B in place of Al paired with O in place of N at the 180° domain wall on (10-10) in wurtzite AlN, the zigzag inversion boundary IDB*, charge +1, defect at (0.333, 0.667, 0) and (0.333, 0.667, -0.5) of the non-polar parent's cell, one defect per 93 Å² of wall | r2SCAN+rVV10 (remark: not checked against measurements; uncorrected for its images' field, which can attract the wall) | energy of attraction between the defect and the domain wall (negative if they repel) -0.001 eV | unsigned energy difference of the defect between the two domains 0.596 eV
N(O) substitutional point defect at the 180° domain wall with (100) wall plane in FE orthorhombic Pca2_1 HfO2, with the tetragonal pattern kept and the polar layers in register, charge -1, defect at (0.25, 0.75, 0.25) of the non-polar parent's cell, 3-fold O site, one defect per 51 Å² of wall | r2SCAN on r2SCAN+rVV10 geometries (remark: not checked against measurements; the fixed cell favours places midway through a step; uncorrected for its images' field, which can attract the wall) | energy of attraction between the defect and the domain wall (negative if they repel) 0.060 eV
a vacancy of O at the 180° domain wall on (010) in polar orthorhombic (Pca21) Hf0.5Zr0.5O2, with the tetragonal pattern reversed and the polar layers in register, which is locally Pbca, cations ordered in planes that alternate along c, charge +2, defect at (0.25, 0.25, 0.25) of the non-polar parent's cell, 4-fold O site, one defect per 53 Å² of wall | HSE06 on r2SCAN+rVV10 geometries (remark: not checked against measurements; uncorrected for its images' field, which can attract the wall) | energy of attraction between the defect and the domain wall (negative if they repel) 0.002 eV | unsigned energy difference of the defect between the two domains 0.047 eV
Nd-for-Al substitution at the (10-10) 180° domain wall of wurtzite-structure AlN, the zigzag inversion boundary IDB*, charge 0, one defect per 93 Å² of wall | LDA on r2SCAN+rVV10 geometries (remark: not checked against measurements) | energy of attraction between the defect and the domain wall (negative if they repel) 0.036 eV | unsigned energy difference of the defect between the two domains 0.000 eV
O-for-N substitution at the (10-10) 180° domain wall of wurtzite-structure AlN, the zigzag inversion boundary IDB*, charge +1, one defect per 185 Å² of wall | LDA on r2SCAN+rVV10 geometries (remark: not checked against measurements; uncorrected for its images' field, which can attract the wall) | energy of attraction between the defect and the domain wall (negative if they repel) 0.133 eV | unsigned energy difference of the defect between the two domains 0.000 eV
Zr in place of Ga at the 180° domain wall on (21-30) in wurtzite GaN, an IDB* with a kink every 2½ cells, whose step moves those kinks, charge +1, one defect per 87 Å² of wall | r2SCAN+rVV10 (remark: not checked against measurements; uncorrected for its images' field, which can attract the wall) | energy of attraction between the defect and the domain wall (negative if they repel) 0.150 eV | unsigned energy difference of the defect between the two domains 0.000 eV
Y-for-Ga substitution at the (21-30) 180° domain wall of wurtzite-structure GaN, an IDB* with a kink every 2½ cells, whose step moves those kinks, charge 0, one defect per 87 Å² of wall | r2SCAN+rVV10 (remark: not checked against measurements) | energy of attraction between the defect and the domain wall (negative if they repel) 0.166 eV | unsigned energy difference of the defect between the two domains 0.000 eV
paired Sc_Al and V_N at the 180° DW on (11-20) in wz-AlN, the armchair inversion boundary, charge +1, defect at (0.333, 0.667, 0) and (0.333, 0.667, -0.5) of the non-polar parent's cell, one defect per 107 Å² of wall | LDA on r2SCAN+rVV10 geometries (remark: not checked against measurements; uncorrected for its images' field, which can attract the wall) | energy of attraction between the defect and the domain wall (negative if they repel) 0.209 eV | unsigned energy difference of the defect between the two domains 0.193 eV
N in place of O at the 180° domain wall on (110) in polar orthorhombic (Pca21) Hf0.5Zr0.5O2, with the tetragonal pattern reversed and the polar layers in register, cations ordered in planes that alternate along c, charge -1, defect at (0.25, 0.25, 0.25) of the non-polar parent's cell, 4-fold O site, one defect per 74 Å² of wall | PBEsol on r2SCAN+rVV10 geometries (remark: not checked against measurements; uncorrected for its images' field, which can attract the wall) | energy of attraction between the defect and the domain wall (negative if they repel) -0.008 eV | unsigned energy difference of the defect between the two domains 0.024 eV
a vacancy of O at the head-to-tail 90° domain wall on (101) in tetragonal PbTiO3, charge +2, defect at (0.5, 0, 0.5) of the non-polar parent's cell, one defect per 89 Å² of wall | HSE06 on r2SCAN+rVV10 geometries (remark: not checked against measurements; the periodic cell distorts the wall's potential step; uncorrected for its images' field, which can attract the wall) | energy of attraction between the defect and the domain wall (negative if they repel) 0.323 eV | unsigned energy difference of the defect between the two domains 0.008 eV
a vacancy of Li at the 180° domain wall on (11-20) in R3c LiTaO3, the Y wall, charge -1, defect at (0.25, 0.25, 0.25) of the non-polar parent's rhombohedral cell, one defect per 81 Å² of wall | r2SCAN+rVV10 (remark: not checked against measurements; uncorrected for its images' field, which can attract the wall) | energy of attraction between the defect and the domain wall (negative if they repel) 0.065 eV | unsigned energy difference of the defect between the two domains 0.000 eV
a vacancy of O at the 180° domain wall on (11-20) in wurtzite ZnO, the armchair inversion boundary, charge +2, one defect per 116 Å² of wall | r2SCAN on r2SCAN+rVV10 geometries (remark: not checked against measurements; uncorrected for its images' field, which can attract the wall) | energy of attraction between the defect and the domain wall (negative if they repel) 0.175 eV | unsigned energy difference of the defect between the two domains 0.000 eV
Sr substituting for Hf paired with an O vacancy at the 180° domain wall on (010) in polar orthorhombic (Pca2₁) Hf0.5Zr0.5O2, with the tetragonal pattern reversed and the polar layers in register, which is locally Pbca, cations ordered in planes that alternate along c, charge 0, defect at (0, 0, 0) and (0.25, -0.25, 0.25) of the non-polar parent's cell, 3-fold O site, one defect per 53 Å² of wall | r2SCAN on r2SCAN+rVV10 geometries (remark: not checked against measurements) | energy of attraction between the defect and the domain wall (negative if they repel) 0.126 eV | unsigned energy difference of the defect between the two domains 0.000 eV
Hf-for-Al substitution at the (21-30) 180° domain wall of wurtzite-structure AlN, an IDB* with a kink every 2½ cells, whose step moves those kinks, at -2% biaxial strain across the polar axis, charge +1, one defect per 81 Å² of wall | PBEsol on r2SCAN+rVV10 geometries (remark: not checked against measurements; uncorrected for its images' field, which can attract the wall) | energy of attraction between the defect and the domain wall (negative if they repel) 0.025 eV | unsigned energy difference of the defect between the two domains 0.000 eV
O vacancy at the 180° domain boundary on the (010) plane in polar Pca2₁ HfO2, with the tetragonal pattern reversed and the polar layers in register, which is locally Pbca, charge 0, defect at (0.25, 0.75, 0.25) of the non-polar parent's cell, 3-fold O site, one defect per 106 Å² of wall | LDA on r2SCAN+rVV10 geometries (remark: not checked against measurements) | energy of attraction between the defect and the domain wall (negative if they repel) 0.015 eV | unsigned energy difference of the defect between the two domains 0.001 eV
Cr-for-Al substitution at the (11-20) 180° domain wall of wurtzite-structure AlN, the armchair inversion boundary, charge 0, one defect per 107 Å² of wall | HSE06 on r2SCAN+rVV10 geometries (remark: not checked against measurements) | energy of attraction between the defect and the domain wall (negative if they repel) 0.217 eV | unsigned energy difference of the defect between the two domains 0.002 eV
In in place of Ti at the head-to-tail 90° domain wall on (101) in tetragonal PbTiO3, charge -1, defect at (0.5, 0.5, 0.5) of the non-polar parent's cell, one defect per 89 Å² of wall | LDA on r2SCAN+rVV10 geometries (remark: not checked against measurements; the periodic cell distorts the wall's potential step; uncorrected for its images' field, which can attract the wall) | energy of attraction between the defect and the domain wall (negative if they repel) 0.105 eV | unsigned energy difference of the defect between the two domains 0.002 eV
H(O) substitutional point defect at the 180° domain wall with (010) wall plane in FE orthorhombic Pca2_1 Hf0.5Zr0.5O2, with the tetragonal pattern kept and the polar layers in register, cations ordered in planes that alternate along c, charge +1, defect at (0.25, 0.75, 0.25) of the non-polar parent's cell, 3-fold O site, one defect per 53 Å² of wall | LDA on r2SCAN+rVV10 geometries (remark: not checked against measurements; uncorrected for its images' field, which can attract the wall) | energy of attraction between the defect and the domain wall (negative if they repel) 0.064 eV | unsigned energy difference of the defect between the two domains 0.014 eV
Al_Ti at the 180° domain wall parallel to (100) in the tetragonal phase of PbTiO3, with a and b clamped to SrTiO3, charge -1, defect at (0.5, 0.5, 0.5) of the non-polar parent's cell, one defect per 65 Å² of wall | r2SCAN+rVV10 (remark: not checked against measurements; uncorrected for its images' field, which can attract the wall) | energy of attraction between the defect and the domain wall (negative if they repel) 0.121 eV | unsigned energy difference of the defect between the two domains 0.001 eV
La(Hf) substitutional point defect at the 180° domain wall with (010) wall plane in FE orthorhombic Pca2_1 HfO2, with the tetragonal pattern kept and the polar layers in register, at -1% biaxial strain across the polar axis, charge -1, defect at (0, 0, 0) of the non-polar parent's cell, one defect per 53 Å² of wall | PBEsol on r2SCAN+rVV10 geometries (remark: not checked against measurements; the wall slides freely from some places; uncorrected for its images' field, which can attract the wall) | energy of attraction between the defect and the domain wall (negative if they repel) 0.265 eV
Mn-for-Al substitution at the (10-10) 180° domain wall of wurtzite-structure AlN, the zigzag inversion boundary IDB*, charge -1, one defect per 93 Å² of wall | PBEsol on r2SCAN+rVV10 geometries (remark: not checked against measurements; uncorrected for its images' field, which can attract the wall) | energy of attraction between the defect and the domain wall (negative if they repel) 0.040 eV | unsigned energy difference of the defect between the two domains 0.000 eV
Mn(Hf) substitutional point defect at the 180° domain wall with (010) wall plane in FE orthorhombic Pca2_1 Hf0.5Zr0.5O2, with the tetragonal pattern reversed and the polar layers in register, which is locally Pbca, cations ordered in planes that alternate along c, charge 0, defect at (0, 0, 0) of the non-polar parent's cell, one defect per 53 Å² of wall | HSE06 on r2SCAN+rVV10 geometries (remark: not checked against measurements) | energy of attraction between the defect and the domain wall (negative if they repel) 0.000 eV | unsigned energy difference of the defect between the two domains 0.001 eV
Si in place of Hf at the 180° domain wall on (110) in polar orthorhombic (Pca21) HfO2, with the tetragonal pattern reversed and the polar layers in register, charge 0, defect at (0, 0, 0) of the non-polar parent's cell, one defect per 73 Å² of wall | r2SCAN+rVV10 (remark: not checked against measurements; the wall is held partway through a step, so it depends on the defects' spacing) | energy of attraction between the defect and the domain wall (negative if they repel) 0.409 eV
Ta in place of Al at the 180° domain wall on (11-20) in wurtzite AlN, the armchair inversion boundary, charge +2, one defect per 107 Å² of wall | HSE06 on r2SCAN+rVV10 geometries (remark: not checked against measurements; uncorrected for its images' field, which can attract the wall) | energy of attraction between the defect and the domain wall (negative if they repel) 0.028 eV | unsigned energy difference of the defect between the two domains 0.000 eV
Hf in place of Ti at the 180° domain wall on (100) in tetragonal PbTiO3, with a and b clamped to SrTiO3, charge 0, defect at (0.5, 0.5, 0.5) of the non-polar parent's cell, one defect per 65 Å² of wall | r2SCAN+rVV10 (remark: not checked against measurements) | energy of attraction between the defect and the domain wall (negative if they repel) 0.081 eV | unsigned energy difference of the defect between the two domains 0.000 eV
Er-for-Al substitution at the (10-10) 180° domain wall of wurtzite-structure AlN, the zigzag inversion boundary IDB*, charge 0, one defect per 93 Å² of wall | LDA on r2SCAN+rVV10 geometries (remark: not checked against measurements) | energy of attraction between the defect and the domain wall (negative if they repel) 0.050 eV | unsigned energy difference of the defect between the two domains 0.000 eV
hydrogen ion (proton) bound to O at the 180° ferroelectric domain wall on (010) in polar orthorhombic (Pca2₁) HfO2, with the tetragonal pattern kept and the polar layers in register, charge +1, defect at (0.25, 0.75, 0.25) of the non-polar parent's cell, 3-fold O site, one defect per 53 Å² of wall | HSE06 on r2SCAN+rVV10 geometries (remark: not checked against measurements; the proton changes its anion as the wall passes; a lower form on the path isn't counted; uncorrected for its images' field, which can attract the wall) | energy of attraction between the defect and the domain wall (negative if they repel) -0.007 eV
V_Al at a (10-10) 180° domain wall in wurtzite AlN, the zigzag inversion boundary IDB*, charge -3, one defect per 93 Å² of wall | PBEsol on r2SCAN+rVV10 geometries (remark: not checked against measurements; uncorrected for its images' field, which can attract the wall) | energy of attraction between the defect and the domain wall (negative if they repel) 0.630 eV | unsigned energy difference of the defect between the two domains 0.000 eV
Mg in place of Ti paired with a vacancy of O at the 180° domain wall on (100) in tetragonal PbTiO3, with a and b clamped to SrTiO3, charge 0, defect at (0.5, 0.5, 0.5) and (0.5, 0.5, 0) of the non-polar parent's cell, one defect per 65 Å² of wall | r2SCAN on r2SCAN+rVV10 geometries (remark: not checked against measurements; the defect partly reverses its neighbours) | energy of attraction between the defect and the domain wall (negative if they repel) 0.068 eV | unsigned energy difference of the defect between the two domains 0.240 eV
Ti(Hf) substitutional point defect at the 180° domain wall with (100) wall plane in FE orthorhombic Pca2_1 Hf0.5Zr0.5O2, with the tetragonal pattern reversed and the polar layers in register, cations ordered in planes that alternate along c, charge 0, defect at (0, 0, 0) of the non-polar parent's cell, one defect per 51 Å² of wall | r2SCAN on r2SCAN+rVV10 geometries (remark: not checked against measurements; the wall slides freely from some places; the wall is held partway through a step, so it depends on the defects' spacing) | energy of attraction between the defect and the domain wall (negative if they repel) 0.126 eV
P-for-N substitution at the (10-10) 180° domain wall of wurtzite-structure GaN, the zigzag inversion boundary IDB*, charge 0, one defect per 99 Å² of wall | HSE06 on r2SCAN+rVV10 geometries (remark: not checked against measurements) | energy of attraction between the defect and the domain wall (negative if they repel) 0.018 eV | unsigned energy difference of the defect between the two domains 0.000 eV
Zr substituting for Ti at the head-to-tail 90° (101) domain wall in tetragonal PbTiO3, charge 0, defect at (0.5, 0.5, 0.5) of the non-polar parent's cell, one defect per 89 Å² of wall | r2SCAN on r2SCAN+rVV10 geometries (remark: not checked against measurements) | energy of attraction between the defect and the domain wall (negative if they repel) 0.124 eV | unsigned energy difference of the defect between the two domains 0.001 eV